{"compound": "MgTi2N3", "space_group": "P63/mcm", "method": "r²SCAN", "ΔEf [eV per atom]": -1.6}
{"compound": "AlN", "space_group": "Fm-3m", "measured": "AlN (hexagonal, P63mc): band gap = 6.0 eV", "method": "r²SCAN", "calculated band gap [eV]": 5.5}
{"compound": "In14Ge6TeS28", "space_group": "P-1", "method": "r²SCAN", "shear modulus μ [GPa]": 19, "Young's modulus (Y) [GPa]": 47}
{"compound": "SrLa2Sb2Se3", "space_group": "P4/nmm", "method": "r²SCAN+rVV10", "atomic volume [A^3/atom]": 28}
{"compound": "AgAl5S8", "space_group": "R-3m", "measured": "Ag0.5Al2.5S4 (alloy, spinel, Fd-3m): density = 3.26 g/cm³ (X-ray density)", "method": "r²SCAN+rVV10", "volumetric mass density [g cm⁻³]": 3.22, "energy relative to the most stable decomposition products [meV per atom]": 0, "cohesive energy Ec [eV per atom]": 4.48}
{"compound": "CsCu6O8", "space_group": "Cmmm", "method": "r²SCAN", "shear modulus μ [GPa]": 21, "Young's modulus (Y) [GPa]": 57}
{"compound": "La2Pt2In", "space_group": "P4/mbm", "system": "(100) surface", "method": "r²SCAN+rVV10", "specific surface energy [J m⁻²]": 1.2}
{"compound": "ordered InSb0.125As0.875", "space_group": "F-43m", "method": "HSE06+D3", "calculated band gap [eV]": 0.4}
{"compound": "Ag β-alumina (AgAl11O17)", "method": "r²SCAN", "atomic volume [A^3/atom]": 11}
{"compound": "Ac6MoO12", "space_group": "R-3", "method": "r²SCAN", "weighted surface energy γ̄ (Wulff shape) [J m⁻²]": 0.61, "dominant facet family's share of the equilibrium crystal shape (ECS) area [%]": 68, "Wulff shape flatness": 1, "crystal elongation from the Wulff construction": 1.13, "degree of sphericity of the equilibrium crystal habit": 0.88, "5 nm particle formation energy [eV per atom]": -3.272}
{"compound": "CoMoN2", "space_group": "P63/mmc", "method": "r²SCAN", "bulk modulus [GPa]": 279}
{"compound": "NaPb3SnV3O12", "space_group": "P-3", "system": "(0001) surface, slab: large", "method": "the study of adsorption in HSE06+D4 (starting from r²SCAN's structures)", "HSE06-D4 adsorption energy of OH [eV]": 1.20}